r2SCAN+rVV10 gives a short-circuited Pt(001)/BaTiO3(001)/Pt(001) capacitor with a tetragonal P4mm film (17 cation planes, terminated by BaO, fcc Pt lattice-matched to the film, abrupt interfaces, single-domain polarization, all outermost cations at the top interface substituted by Pb, P pointing to the top interface, planes counted up from the bottom (tail) side) (remark: not checked against measurements) an out-of-plane polar shift between the cation and anion sublattices at cation layer 1 of 0.30 Å, an out-of-plane polar shift between the cation and anion sublattices at cation layer 2 of 0.10 Å, an out-of-plane polar shift between the cation and anion sublattices at cation layer 3 of 0.13 Å, an out-of-plane polar shift between the cation and anion sublattices at cation layer 4 of 0.13 Å, an out-of-plane polar shift between the cation and anion sublattices at cation layer 5 of 0.12 Å and an out-of-plane polar shift between the cation and anion sublattices at cation layer 6 of 0.14 Å.